DFT results

| compound | system | method | remark | quadrupole coupling C_Q of ⁶⁷Zn [MHz] |
|---|---|---|---|---|
| low-density amorphous InGaZnO$_4$ (4.75 g/cm³) | Zn atom (bonded to 4 O at 1.91 to 1.99 Å), defect-free, quenched sample 3 | HSE06 on r²SCAN geometries | such values missed their lab check; a learned potential made the glass; the sign means little, as η is near 1 | 22.4 |